First-principles data

PBEsol on r²SCAN+rVV10 geometries predicts that perovskite BaTiO3 with 1 Ga for Ti and 1 F for O in 8 formula units (lowest arrangement found, stress-free, space group Cm, pseudocubic axes a ≤ b ≤ c) (remark: not checked against measurements) has an average Born effective charge of F along the a axis of -1.50 e, an average Born dynamical charge of F along b of -1.50 e and an average dynamical effective charge of fluorine in the c direction of -2.25 e.
PBEsol on r²SCAN+rVV10 geometries predicts that anatase TiO2 with 1 N for O and 1 F for O in 16 formula units (lowest arrangement found, stress-free, space group Pmm2, the ideal anatase cell's axes a ≤ b) (remark: not checked against measurements) has an average Born effective charge of F along the a axis of -0.80 e, an average Born dynamical charge of F along b of -3.31 e, an average dynamical effective charge of fluorine in the c direction of -1.45 e, an average Born effective charge of N along the a axis of -0.97 e, an average Born dynamical charge of N along b of -5.78 e and an average dynamical effective charge of nitrogen in the c direction of -3.54 e.
PBEsol on r²SCAN+rVV10 geometries gives anatase TiO2 with 1 B for Ti and 1 F for O in 8 formula units (lowest arrangement found, stress-free, space group P1, the ideal anatase cell's axes a ≤ b) (remark: not checked against measurements) an average Born effective charge of F along the a axis of -0.87 e, an average Born dynamical charge of F along b of -3.80 e, an average dynamical effective charge of fluorine in the c direction of -0.75 e, an average Born effective charge of O along the a axis of -2.94 e, an average Born dynamical charge of O along b of -2.58 e and an average dynamical effective charge of oxygen in the c direction of -2.75 e.